Calculated properties

According to rVV10, a sheet of Sn₃TaSSe₇ in Pm, #6 (1 layer thick) has a work function of 5.45 eV.
At the r2SCAN+SOC level, a (100)-oriented surface of IrRuLa₄ in Cmmm, #65 (14.1 Å thick film) shows a near-Fermi-level density of states (DOS, window half-width ≈ 0.2 eV) of 0.657 states/eV per atom.